First-principles data

## Sr-Mg-Pt compound SrMg11Pt (space group C2/m), (11-1) facet
r²SCAN results
surface energy: 0.8 J/m²

## Sr-Pt-Cu compound SrPt3Cu2 (space group P6/mmm), (21-31) facet
r²SCAN results
surface energy: 1.6 J/m²

## PdAs2O6 (space group P-31m)
HSE06 results
volume: 11 Å³ per atom

## BeZnSi2As4 (space group I-4), Sb_Si defect
the study of a defect in HSE06 (with r2SCAN's lattice and size correction) results
defect's donor level by HSE06, below the conduction-band bottom: 0.42 eV
defect's acceptor level by HSE06, above the valence-band top: 1.70 eV
defect's deepest level by HSE06, from the nearer band edge: 0.42 eV

## InSbTe3 (space group R3m)
rev-vdW-DF2 results
net magnetic moment: 0.0 μB per atom

## gadolinium chromium oxide (GdCrO3) (space group Pnma)
r2SCAN+U+rVV10, without spin-orbit coupling, over all directions results
mean electron effective mass: 1.27 electron masses

## RbGaGeAs4 (space group Pnma)
r2SCAN+rVV10 results
bulk modulus: 29 GPa

## silver zinc indium sulfide (Ag2ZnIn2S5) (space group C2), (100) facet
r²SCAN results
surface energy: 0.5 J/m²

## Rb2LiAsO4 (space group Cmc21), interstitial H
r2SCAN, against HSE06's band edges results
defect's donor level, below the conduction-band bottom: 2.04 eV
defect's deepest level, from the nearer band edge: 2.04 eV
defect's acceptor level, above the valence-band top: 3.63 eV
formation energy of interstitial H⁺ at the valence-band top, from H2 gas: -1.67 eV

## praseodymium nickel antimonide (PrNiSb) (space group P63/mmc)
r²SCAN results
bulk modulus: 92 GPa

## Ge3Si (space group P-4m2), interstitial Li
a hydrogen-like model (on r2SCAN's band mass) results
remark: a hydrogen-like estimate
defect's donor level, below the conduction-band bottom: 0.01 eV
defect's deepest level, from the nearer band edge: 0.01 eV

## HfCuSi2 (space group P4/nmm)
r²SCAN results
density: 8.22 g/cm³
energy above competing phases: 8 meV/atom
cohesive energy: 5.37 eV/atom
states at Fermi level: 0.34 per eV per atom

## titanium telluride (Ti3Te4) (space group C2/m)
r2SCAN+rVV10 results
density: 6.30 g/cm³
energy above competing phases: -22 meV/atom
cohesive energy: 4.41 eV/atom
states at Fermi level: 0.55 per eV per atom

## orthorhombic CaTiO3
an optimally tuned hybrid (PBE-based) results
computed excess of the least direct gap over the band gap, by the optimally tuned hybrid: 0.00 eV
tuned share of exact exchange at short range: 23.4 %
spread of the Wannier function that it's tuned on: 1.14 Å²

## tungsten ruthenium silicide (WRu3Si2) (space group P21/m)
r²SCAN results
mean surface energy of the equilibrium shape: 2.239 J/m²
share of the equilibrium shape on its main form of face: 33 %
flatness of the equilibrium shape: 1.1
elongation of the equilibrium shape: 1.05
sphericity of the equilibrium shape: 0.92
formation energy of a 5 nm particle: -0.094 eV per atom

## BiCd2O2(AsO4) (space group Cmc21)
r²SCAN results
formation energy: -1.4 eV per atom

## SrGaAsO (space group P63mc)
HSE06 results
computed band gap: 2.1 eV

## perovskite YMnO3
r²SCAN results
shear modulus: 80 GPa
Young's modulus: 208 GPa

## AcTaO4 (space group Cmc21)
HSE06 results
volume: 14 Å³ per atom

## thorium iridium boride (Th2Ir6B) (space group Fm-3m), (311) facet
r²SCAN results
work function: 4.0 eV

## Al4Sb3As (space group P-43m), Si on As's site
a hydrogen-like model (on r2SCAN+rVV10's band mass) results
remark: a hydrogen-like estimate
defect's acceptor level, above the valence-band top: 0.06 eV
defect's deepest level, from the nearer band edge: 0.06 eV

## Y3CBi (space group Cmmm)
r²SCAN results
formation energy: -0.7 eV per atom

## bismuth iron aluminum oxide (Bi2FeAlO6) (space group Pc)
r²SCAN results
net magnetic moment: 0.0 μB per atom

## cesium copper selenide (CsCu2Se3) (space group Cmcm)
r2SCAN+rVV10 results
bulk modulus: 30 GPa

## Ni (space group Fm-3m)
r2SCAN+rVV10 results
formation energy: 0.0 eV per atom

## Bi24WSb7Te48 (space group Cm)
HSE06 results
computed band gap: 0.8 eV

## Er-Ag-Pb compound ErAgPb (space group P-62m)
r²SCAN results
shear modulus: 36 GPa
Young's modulus: 92 GPa

## orthorhombic SrHfO3 (space group Pnma)
r²SCAN results
density: 7.64 g/cm³
energy above competing phases: -49 meV/atom
cohesive energy: 6.99 eV/atom
experiment: density 7.6 g/cm³ (orthorhombic perovskite)

## ZnSb2O4 (space group P42/mbc)
HSE06 results
formation energy: -1.3 eV per atom

## La-Rh-Ga compound LaRh3Ga2 (space group P6/mmm)
r²SCAN results
surface energy of the lowest termination of the easiest face: 1.42 J/m²

## scandium thallium sulfide (Sc4TlS2) (space group Cmcm)
r²SCAN results
density: 5.16 g/cm³
energy above competing phases: -3 meV/atom
cohesive energy: 4.83 eV/atom
states at Fermi level: 0.64 per eV per atom

## barium samarium selenide (BaSm2Se4) (space group Pnma)
r2SCAN+rVV10 results
remark: 4f moments left out
net magnetic moment: 0.0 μB per atom